Computed values

According to PBE, selenium at the nitrogen position (Se_N) (next to 2 Ru and 4 V) in VRuN (I-4m2) (site fraction 1/10) has a density of states within about 0.4 eV of the Fermi energy of 0.798 states/eV per atom. According to PBE, a nanosheet of VWS₂Se₂ (remark: doubtful) has a density of states within about 0.4 eV of the Fermi energy of 0.493 states/eV per atom. At the rSCAN level, indium (P6₃/mmc) shows a density of states within about 0.4 eV of the Fermi energy of 0.468 states/eV per atom. According to PBEsol, ThCu₂ (P6/mmm) has a density of states within about 0.4 eV of the Fermi energy of 0.715 states/eV per atom, an arithmetic mean of the Voigt and Reuss shear moduli of 37.30 GPa, an isotropic Young's modulus in the Voigt–Reuss–Hill (VRH) scheme of 100.3 GPa, a single-crystal elastic constant C11 of 179.7 GPa, a single-crystal elastic constant C12 of 96.72 GPa and a single-crystal elastic constant C13 of 79.77 GPa. According to revTPSS, NaLiFe₂As₂ (P4mm) has a density of states within about 0.4 eV of the Fermi energy of 0.599 states/eV per atom. According to WC, Hf₂CN (P4/mmm) has a density of states within about 0.4 eV of the Fermi energy of 0.227 states/eV per atom. At the GFN1-xTB (tight binding) level, Si₂CGe (R3m) shows a density of states within about 0.4 eV of the Fermi energy of 0.162 states/eV per atom. According to PBEsol, O substituting for S in TaInS2 (P3m1) (1 in 18) has a density of states within about 0.4 eV of the Fermi energy of 0.354 states/eV per atom. At the PBEsol level, Zr substituting for Hf in Hf2Ti3N5 (C2/m) (25% Zr) shows a density of states within about 0.4 eV of the Fermi energy of 0.376 states/eV per atom. According to SCAN, a neutral osmium monovacancy (VOs) in CsOs₂O₆ (I4₁/amd) (supercell size: 36 atoms) (remark: doubtful: the average over energy may be far from the value at the Fermi level itself, and can even change the other way) has a density of states within about 0.4 eV of the Fermi energy of 0.448 states/eV per atom. At the PBE level, a neutral aluminum monovacancy (VAl) (site 2 of 3) in TiTaAl₆ (Cmmm) (supercell size: 32 atoms) shows a density of states within about 0.4 eV of the Fermi energy of 0.437 states/eV per atom. According to PBEsol, vanadium at the niobium position (next to 6 N) in Nb₃CN₂ (Amm2) (16.7% V substitution) (remark: doubtful: the average over energy may be far from the value at the Fermi level itself, and can even change the other way) has a density of states within about 0.4 eV of the Fermi energy of 0.444 states/eV per atom. According to RPBE, PdNi₃Si₄ (Pm) has a density of states within about 0.4 eV of the Fermi energy of 0.282 states/eV per atom. According to LDA, Cd5Sn (R32) has a density of states within about 0.4 eV of the Fermi energy of 0.371 states/eV per atom. At the RPBE level, a nanosheet of Hf₂Sn₂Te₃SSe₄ shows a density of states within about 0.4 eV of the Fermi energy of 0.318 states/eV per atom and a mixing enthalpy ΔH_mix with respect to HfSnS₂Se₂ and HfSnTe₂Se₂ in the same 2D structure of -1.140 meV per atom. At the PBEsol level, HfZr (P-6m2) shows a density of states within about 0.4 eV of the Fermi energy of 0.976 states/eV per atom. At the PBE level, Si₃CGe₂ (P3m1) shows a density of states within about 0.4 eV of the Fermi energy of 0.129 states/eV per atom. At the WC level, tellurium at the bromine position (TeBr) in titanium oxybromide (Pmmn) (25% Te substitution) shows a density of states within about 0.4 eV of the Fermi energy of 0.635 states/eV per atom. At the PBE level, Ir₂PtPd₂Ni₃Si₄ (Pm) shows a density of states within about 0.4 eV of the Fermi energy of 0.347 states/eV per atom and a ΔH_mix relative to Pt₃Pd₂Ni₃Si₄ (Pm) and Ir₃Pd₂Ni₃Si₄ (Pm) of -9.975 meV per atom. According to SCAN, a neutral carbon monovacancy (VC) (site 2 of 2) in Nb₄C₃N (Fmm2) (supercell size: 24 atoms) has a density of states within about 0.4 eV of the Fermi energy of 0.571 states/eV per atom. According to LDA, silicon at the aluminum position (SiAl) in γ-titanium aluminide (site fraction 1/16) has a density of states within about 0.4 eV of the Fermi energy of 0.851 states/eV per atom. According to PBE, AgPTe₃ (C2/m) has a density of states within about 0.4 eV of the Fermi energy of 0.244 states/eV per atom. According to PBEsol, a neutral titanium-on-tungsten antisite (TiW) in WTiO₄ (Pnc2) (supercell size: 24 atoms) has a density of states within about 0.4 eV of the Fermi energy of 0.486 states/eV per atom. According to r²SCAN, C14 Laves phase ZrRu₂ has a density of states within about 0.4 eV of the Fermi energy of 0.947 states/eV per atom.